Computed values

Within transition-state theory on optB88-vdW//r²SCAN+rVV10, HfCl4 adsorbed on a full inhibitor layer of (dimethylamino)trimethylsilane (bound by SiMe3(NMe2) + H* → SiC3H9* + C2H7N; 2.7 per nm²) on amorphous MoO$_{3}$ with 4.1 × 10¹⁴ OH/cm² (model of Mo native oxide) (1.46 nm² cell) (remark: not checked against measurements; one patch of a glass that a learned potential made; with estimated vibrations) is found to have an Arrhenius activation energy E$_{a}$,des for desorption of the intact molecule, T = 250 °C of 1.04 eV, a common logarithm of k$_{des}$ in s⁻¹ for the molecularly adsorbed species leaving intact at 150 °C of 5.4, a common logarithm of k$_{des}$ in s⁻¹ for the molecularly adsorbed species leaving intact at 250 °C of 7.8 and a common logarithm of k$_{des}$ in s⁻¹ for the molecularly adsorbed species leaving intact at 350 °C of 9.4.

Within transition-state theory on optB88-vdW//r²SCAN+rVV10, MoCl5 adsorbed on a full inhibitor layer of HCOOH (bound by HCOOH → CHO2* + ½ H2; 7.2 per nm²) on bare Mo(110) (1.54 nm² cell) (remark: not checked against measurements; each molecule is taken to wait as the bound ion; the adsorbed precursor is ionized, so this holds only at about one per cell; with estimated vibrations) is found to have an Arrhenius activation energy E$_{a}$,des for desorption of the intact molecule, T = 400 °C of 1.47 eV, a common logarithm of k$_{des}$ in s⁻¹ for the molecularly adsorbed species leaving intact at 250 °C of 2.6, a common logarithm of k$_{des}$ in s⁻¹ for the molecularly adsorbed species leaving intact at 400 °C of 5.8 and a common logarithm of k$_{des}$ in s⁻¹ for the molecularly adsorbed species leaving intact at 550 °C of 7.8.

Within transition-state theory on ωB97M-V//r²SCAN+rVV10, Mo(CO)6 adsorbed on a full inhibitor layer of HCOOH (bound by HCOOH + OH* → CHO2* + H2O; 4.5 per nm²), less one molecule per cell, on amorphous Al$_{2}$O$_{3}$ with 7.2 OH per 100 Å² of surface (1.11 nm² cell) (remark: not checked against measurements; one patch of a glass that a learned potential made; the slab has a lower form; with estimated vibrations) is found to have an Arrhenius activation energy E$_{a}$,des for desorption of the intact molecule, T = 250 °C of 0.63 eV, a common logarithm of k$_{des}$ in s⁻¹ for the molecularly adsorbed species leaving intact at 150 °C of 8.9, a common logarithm of k$_{des}$ in s⁻¹ for the molecularly adsorbed species leaving intact at 250 °C of 10.3 and a common logarithm of k$_{des}$ in s⁻¹ for the molecularly adsorbed species leaving intact at 350 °C of 11.3.

Within transition-state theory on r²SCAN+rVV10, bis(ethylcyclopentadienyl)ruthenium adsorbed on a full inhibitor layer of 2,2,6,6-tetramethyl-3,5-heptanedione (enol) (bound by Hthd + OH* → C11H19O2* + H2O; 1.4 per nm²) on amorphous SiO$_{2}$ with 4.1 OH per 100 Å² of surface (1.45 nm² cell) (remark: not checked against measurements; one patch of a glass that a learned potential made; the reference layer relaxed to a lower form; the slab has a lower form; with estimated vibrations) is found to have an Arrhenius activation energy E$_{a}$,des for desorption of the intact molecule, T = 250 °C of 0.74 eV, a log10 of the pre-exponential factor for molecular desorption in s⁻¹ at 250 °C of 18.2, a common logarithm of k$_{des}$ in s⁻¹ for the molecularly adsorbed species leaving intact at 150 °C of 9.4, a common logarithm of k$_{des}$ in s⁻¹ for the molecularly adsorbed species leaving intact at 250 °C of 11.1 and a common logarithm of k$_{des}$ in s⁻¹ for the molecularly adsorbed species leaving intact at 350 °C of 12.2.

Within transition-state theory on optB88-vdW//r²SCAN+rVV10, aniline adsorbed on (0001) surface of cobalt with all fcc hollow sites occupied by hydrogen atoms (0.84 nm² cell) (remark: not checked against measurements) is found to have an Arrhenius activation energy E$_{a}$,des for desorption of the intact molecule, T = 250 °C of 0.67 eV, a common logarithm of k$_{des}$ in s⁻¹ for the molecularly adsorbed species leaving intact at 150 °C of 8.6, a common logarithm of k$_{des}$ in s⁻¹ for the molecularly adsorbed species leaving intact at 250 °C of 10.1, a common logarithm of k$_{des}$ in s⁻¹ for the molecularly adsorbed species leaving intact at 350 °C of 11.2 and a common logarithm of k$_{des}$ in s⁻¹ for the molecularly adsorbed species leaving intact at 450 °C of 11.9.

Within transition-state theory on rev-vdW-DF2//r²SCAN+rVV10, tetraisopropoxohafnium adsorbed on a full inhibitor layer of (dimethylamino)trimethylsilane (bound by SiMe3(NMe2) → SiC5H14N* + ½ H2; 1.9 per nm²), less one molecule per cell, on bare Ru(0001) (1.57 nm² cell) (remark: not checked against measurements; with estimated vibrations) is found to have an Arrhenius activation energy E$_{a}$,des for desorption of the intact molecule, T = 250 °C of 1.68 eV, a common logarithm of k$_{des}$ in s⁻¹ for the molecularly adsorbed species leaving intact at 150 °C of 1.5, a common logarithm of k$_{des}$ in s⁻¹ for the molecularly adsorbed species leaving intact at 250 °C of 5.4 and a common logarithm of k$_{des}$ in s⁻¹ for the molecularly adsorbed species leaving intact at 350 °C of 8.0.

(diisopropylamino)silane adsorbed on clean (110) surface of tungsten (1.13 nm² cell) was studied in transition-state theory on r²SCAN+rVV10, where its Arrhenius activation energy E$_{a}$,des for desorption of the intact molecule, T = 250 °C equals 3.68 eV, its log10 of the pre-exponential factor for molecular desorption in s⁻¹ at 250 °C equals 19.0, its common logarithm of k$_{des}$ in s⁻¹ for the molecularly adsorbed species leaving intact at 150 °C equals -24.8, its common logarithm of k$_{des}$ in s⁻¹ for the molecularly adsorbed species leaving intact at 250 °C equals -16.4, its common logarithm of k$_{des}$ in s⁻¹ for the molecularly adsorbed species leaving intact at 350 °C equals -10.8 and its common logarithm of k$_{des}$ in s⁻¹ for the molecularly adsorbed species leaving intact at 450 °C equals -6.7.

AsH3 adsorbed on bare Ge(100), with buckled dimers (p(2×2)) (1.28 nm² cell) was studied in transition-state theory on HSE06-D3(BJ)//r²SCAN+rVV10 (remark: not checked against measurements), where its Arrhenius activation energy E$_{a}$,des for desorption of the intact molecule, T = 250 °C equals 0.85 eV, its common logarithm of k$_{des}$ in s⁻¹ for the molecularly adsorbed species leaving intact at 150 °C equals 5.0, its common logarithm of k$_{des}$ in s⁻¹ for the molecularly adsorbed species leaving intact at 250 °C equals 7.0, its common logarithm of k$_{des}$ in s⁻¹ for the molecularly adsorbed species leaving intact at 350 °C equals 8.3 and its common logarithm of k$_{des}$ in s⁻¹ for the molecularly adsorbed species leaving intact at 450 °C equals 9.2.

Mo(CO)6 adsorbed on amorphous HfO2 with 6.7 OH per nm² (1.19 nm² cell) was studied in transition-state theory on ωB97M-V//r²SCAN+rVV10 (remark: not checked against measurements; one patch of a glass that a learned potential made), where its Arrhenius activation energy E$_{a}$,des for desorption of the intact molecule, T = 250 °C equals 0.70 eV, its common logarithm of k$_{des}$ in s⁻¹ for the molecularly adsorbed species leaving intact at 150 °C equals 8.5, its common logarithm of k$_{des}$ in s⁻¹ for the molecularly adsorbed species leaving intact at 250 °C equals 10.1, its common logarithm of k$_{des}$ in s⁻¹ for the molecularly adsorbed species leaving intact at 350 °C equals 11.2 and its common logarithm of k$_{des}$ in s⁻¹ for the molecularly adsorbed species leaving intact at 450 °C equals 12.0.

Within transition-state theory on r²SCAN+rVV10, PH3 adsorbed on Si(100)-(2×1):Cl with one Cl per dimer atom (1.18 nm² cell) (remark: not checked against measurements) is found to have an Arrhenius activation energy E$_{a}$,des for desorption of the intact molecule, T = 250 °C of 0.03 eV, a log10 of the pre-exponential factor for molecular desorption in s⁻¹ at 250 °C of 13.3, a common logarithm of k$_{des}$ in s⁻¹ for the molecularly adsorbed species leaving intact at 150 °C of 12.9, a common logarithm of k$_{des}$ in s⁻¹ for the molecularly adsorbed species leaving intact at 250 °C of 13.0, a common logarithm of k$_{des}$ in s⁻¹ for the molecularly adsorbed species leaving intact at 350 °C of 13.0 and a common logarithm of k$_{des}$ in s⁻¹ for the molecularly adsorbed species leaving intact at 450 °C of 13.0.

MoO2Cl2 adsorbed on (111)-oriented TiN terminated by a full monolayer of NH instead of the next plane of nitrogen (0.93 nm² cell) was studied in transition-state theory on rev-vdW-DF2//r²SCAN+rVV10 (remark: not checked against measurements; crowded by its periodic images; the adsorbed molecule is an ion), where its Arrhenius activation energy E$_{a}$,des for desorption of the intact molecule, T = 250 °C equals 0.81 eV, its common logarithm of k$_{des}$ in s⁻¹ for the molecularly adsorbed species leaving intact at 150 °C equals 6.4, its common logarithm of k$_{des}$ in s⁻¹ for the molecularly adsorbed species leaving intact at 250 °C equals 8.3, its common logarithm of k$_{des}$ in s⁻¹ for the molecularly adsorbed species leaving intact at 350 °C equals 9.5 and its common logarithm of k$_{des}$ in s⁻¹ for the molecularly adsorbed species leaving intact at 450 °C equals 10.4.

Within transition-state theory on HSE06-D3(BJ)//r²SCAN+rVV10, tetrakis(tert-butoxo)hafnium adsorbed on a full inhibitor layer of acetic acid (bound by AcOH + NH2* → C2H3O2* + NH3; 4.3 per nm²) on a-Si$_{3}$N$_{4}$ with 4.3 NH$_{2}$/nm² and 4.3 NH/nm² (1.16 nm² cell) (remark: not checked against measurements; crowded by its periodic images; one patch of a glass that a learned potential made; the slab has a lower form; with estimated vibrations) is found to have an Arrhenius activation energy E$_{a}$,des for desorption of the intact molecule, T = 250 °C of 0.84 eV, a common logarithm of k$_{des}$ in s⁻¹ for the molecularly adsorbed species leaving intact at 150 °C of 10.8 and a common logarithm of k$_{des}$ in s⁻¹ for the molecularly adsorbed species leaving intact at 250 °C of 12.7.

MoO2Cl2 adsorbed on a full inhibitor layer of aniline (bound by aniline + OH* → C6H6N* + H2O; 2.7 per nm²) on amorphous TiO2 with 4.1 OH per nm² (1.46 nm² cell) was studied in transition-state theory on optB88-vdW//r²SCAN+rVV10 (remark: not checked against measurements; one patch of a glass that a learned potential made; with estimated vibrations), where its Arrhenius activation energy E$_{a}$,des for desorption of the intact molecule, T = 400 °C equals 1.46 eV, its common logarithm of k$_{des}$ in s⁻¹ for the molecularly adsorbed species leaving intact at 250 °C equals 3.4, its common logarithm of k$_{des}$ in s⁻¹ for the molecularly adsorbed species leaving intact at 400 °C equals 6.5 and its common logarithm of k$_{des}$ in s⁻¹ for the molecularly adsorbed species leaving intact at 550 °C equals 8.5.

Butanethiol adsorbed on amorphous WO3 with 4.1 OH per nm² (a model of tungsten's native oxide) (1.46 nm² cell) was studied in transition-state theory on rev-vdW-DF2//r²SCAN+rVV10 (remark: not checked against measurements; one patch of a glass that a learned potential made), where its Arrhenius activation energy E$_{a}$,des for desorption of the intact molecule, T = 250 °C equals 0.71 eV, its common logarithm of k$_{des}$ in s⁻¹ for the molecularly adsorbed species leaving intact at 150 °C equals 8.8, its common logarithm of k$_{des}$ in s⁻¹ for the molecularly adsorbed species leaving intact at 250 °C equals 10.4, its common logarithm of k$_{des}$ in s⁻¹ for the molecularly adsorbed species leaving intact at 350 °C equals 11.5 and its common logarithm of k$_{des}$ in s⁻¹ for the molecularly adsorbed species leaving intact at 450 °C equals 12.3.

Tetrakis(dimethylamido)hafnium adsorbed on a full inhibitor layer of trichloro(propyl)silane (bound by Si(nPr)Cl3 → SiC3H7Cl2* + Cl*; 2.0 per nm²), less one molecule per cell, on clean (111) surface of copper (1.48 nm² cell) was studied in transition-state theory on r²SCAN+rVV10 (remark: not checked against measurements; with estimated vibrations), where its Arrhenius activation energy E$_{a}$,des for desorption of the intact molecule, T = 250 °C equals 1.14 eV, its log10 of the pre-exponential factor for molecular desorption in s⁻¹ at 250 °C equals 19.1, its common logarithm of k$_{des}$ in s⁻¹ for the molecularly adsorbed species leaving intact at 150 °C equals 5.5, its common logarithm of k$_{des}$ in s⁻¹ for the molecularly adsorbed species leaving intact at 250 °C equals 8.1 and its common logarithm of k$_{des}$ in s⁻¹ for the molecularly adsorbed species leaving intact at 350 °C equals 9.9.

Within transition-state theory on rev-vdW-DF2//r²SCAN+rVV10, HfCl4 adsorbed on a full inhibitor layer of 3-hexyne (bound by hexyne → C6H9* + H*; 2.6 per nm²), less one molecule per cell, on bare TiSi$_{2}$(001) in the C54 phase (1.57 nm² cell) (remark: not checked against measurements; the slab has a lower form; with estimated vibrations) is found to have an Arrhenius activation energy E$_{a}$,des for desorption of the intact molecule, T = 250 °C of 3.00 eV, a common logarithm of k$_{des}$ in s⁻¹ for the molecularly adsorbed species leaving intact at 150 °C of -18.1, a common logarithm of k$_{des}$ in s⁻¹ for the molecularly adsorbed species leaving intact at 250 °C of -11.2 and a common logarithm of k$_{des}$ in s⁻¹ for the molecularly adsorbed species leaving intact at 350 °C of -6.6.